DFT results

| compound | system | functional | remark | energy of the transition state relative to the gas-phase reactant [eV] | energy of the transition state less that on the clean surface, both relative to the gas [eV] |
|---|---|---|---|---|---|
| reaction Mo((CH3)3CN)2(N(CH3)2)2* → Mo((CH3)3CN)2(N(CH3)2)* + N(CH3)2* on Mo(110) precovered with 3.4 C2H5 per nm² | 1.75 nm² surface supercell | RPBE//rev-vdW-DF2 | the barrier may be too high, as the path starts above the reactants' lowest state; the top lies below the separated reactants or products | 2.63 | 2.42 |